DFT results

derived from VASP (r2SCAN) and from the RPA on formation and cohesion (on r2SCAN's orbitals) run on NaVN2 (Pna21, no. 33) finished: shift in formation energy E_f on going from DFT to RPA = 0.28 eV per atom
derived from our DFT code (r2SCAN) and from the RPA on formation and cohesion (on PBEsol's orbitals) run on TiNbN2 (R-3m, no. 166) finished: shift in formation energy E_f on going from DFT to RPA = 0.14 eV per atom
derived from our DFT code (r2SCAN) and from the RPA on formation and cohesion (on PBEsol's orbitals) run on MoN2 (P63/mmc) finished: shift in formation energy E_f on going from DFT to RPA = 0.21 eV per atom
derived from our DFT code (r2SCAN) and from the RPA on formation and cohesion (on PBEsol's orbitals) run on C15 LaIr2 finished: shift in formation energy E_f on going from DFT to RPA = 0.12 eV per atom